DFT results

AcFeO3 (Imma) / r²SCAN+U / average QTAIM charge of Fe 1.88 e / average QTAIM charge of Ac 2.28 e / average QTAIM charge of O -1.39 e
MnNi<sub>2</sub>Pt<sub>3</sub> (Cmmm, orthorhombic) / r²SCAN / average QTAIM charge of Mn 1.00 e / average QTAIM charge of Ni 0.40 e / average QTAIM charge of Pt -0.60 e
HgS (Fddd, orthorhombic) / r²SCAN+rVV10 / average QTAIM charge of Hg 0.56 e / average QTAIM charge of S -0.56 e
Sr<sub>2</sub>TaMoO<sub>6</sub> (Fm-3m, cubic) / r²SCAN+U / average QTAIM charge of Sr 1.65 e / average QTAIM charge of Ta 2.96 e / average QTAIM charge of Mo 2.01 e / average QTAIM charge of O -1.38 e